Simulation summary

According to r2SCAN meta-GGA, cubic InN has an a-axis length of 4.999 Å, a density of 6.849 g/cm^3, a mean nearest-neighbour distance of 2.165 Å, a shortest N–neighbor distance in the first coordination shell of 2.165 Å and a maximum first-shell N–neighbour separation r_max of 2.165 Å. In the lab, it shows a = 4.98 Å (cubic, 300 K) and a density of 6.97 g/cm³ (cubic, X-ray).